{"formula": "O₃ on the clean rutile TiO₂(110) surface", "case": "intact molecule, surface coverage 0.87 nm^-2", "xc": "r2SCAN+rVV10", "remark": "the gap nearly closes, so it's sensitive to the cell and method", "shortest adsorbate–surface O–Ti distance [angstrom]": 2.27, "largest Δr(O–O) upon adsorption [angstrom]": 0.022}
{"formula": "O₃ adsorbate on a clean TiSi₂(001) substrate (C54 phase)", "case": "coverage 0.64 per nm², reacted: split into 3 × O (on Si and Ti), 2 O-O bonds opened", "xc": "r2SCAN+rVV10", "remark": "may include a relaxation of the slab itself; the thin slab distorts; the surface is metastable, as it has a lower form", "shortest adsorbate–surface O–Ti distance [angstrom]": 1.86, "shortest adsorbate–surface O–Si distance [angstrom]": 1.61}
{"formula": "acetic acid adsorbed on bare Ti(0001)", "case": "coverage 0.84 per nm², intact", "xc": "vdW-DF2", "remark": "at best metastable, as a reacted form is lower in r2SCAN+rVV10", "shortest adsorbate–surface O–Ti distance [angstrom]": 2.08}
{"formula": "TiN(111) with a full layer of O in place of the next N layer, with adsorbed O₂", "case": "intact molecule, surface coverage 1.08 nm^-2", "xc": "RPBE", "remark": "an idealized termination; at best metastable, as a reacted form is lower in r2SCAN+rVV10; a bond of the surface opens", "shortest adsorbate–surface O–Ti distance [angstrom]": 1.81}